Calculated properties

gaseous BBr2 by ωB97M-V//PBE0-D3(BJ) -> ground-state spin multiplicity 2
α-quartz silica (space group No. 154), C interstitial defect (C_i), lowest-energy structure taken separately for each charge by r2SCAN (remark: not checked against measurements) -> lowest principal value of the elastic dipole (positive if it expands the crystal) (charge -2, Fermi level at the valence band top) -7.0 eV, middle principal value of the elastic dipole (positive if it expands the crystal) (charge -2, Fermi level at the valence band top) 4.9 eV, highest principal value of the elastic dipole (positive if it expands the crystal) (charge -2, Fermi level at the valence band top) 8.0 eV
Ti(N(CH3)2)(NH3)Cp adsorbed on N/Ti-terminated TiN(100) by rev-vdW-DF2 -> longest C-C bond length within the adsorbate 1.43 Å
pristine α-Al2O3(0001), ordered monolayer of the phosphonic acid C6H6F9O3P (R-PO(OH)2 → RPO3H* + H*, R = 1H,1H,2H,2H-perfluorohexyl, H* on a surface anion), surface density 3.41 molecules per nm², 2 in each cell by BEEF-vdW on rev-vdW-DF2 geometries (remark: not checked against measurements; protons moved, so the layer isn't quite the equation's product; includes a rearrangement of the surface) -> reaction energy per molecule (from the uncoated surface and the gas, negative if favourable) -3.78 eV